DFT results

With HSE06, we obtain for interstitial Ta (Ta_{i}) in rhombohedral lanthanum aluminate (remark: this charge state isn't settled) a nearest-neighbour distance d_NN of Ta (neighbour: O), charge +2 of 1.93 Å, a nearest-neighbour distance d_NN of Ta (neighbour: O), charge +1 of 2.03 Å, a nearest-neighbour distance d_NN of Ta (neighbour: O), charge 0 of 2.03 Å and a nearest-neighbour distance d_NN of Ta (neighbour: O), charge -1 of 2.11 Å.